Formula, Symmetry, Method, Remark, ΔH_mix relative to InBi (P42/mnm) and InP (P42/mnm) [meV/atom]
In4BiP3, Imma, BLYP, doubtful: it includes the strain energy of another functional's geometry, 55.41